First-principles data

Ti₂Nb₃HfN₆ (P3m1) was studied in PBEsol, where its E_form equals -1.56 eV per atom. Within PBEsol, Pb₃CdSe₂STe (Cm) is found to have an E_form of -0.38 eV per atom. Within LDA, CaAg2SnSe4 (I-4) is found to have an E_form of -0.56 eV per atom. Within PBEsol, PbMgCs₂Se₂S₂ (C2) is found to have an E_form of -0.88 eV per atom.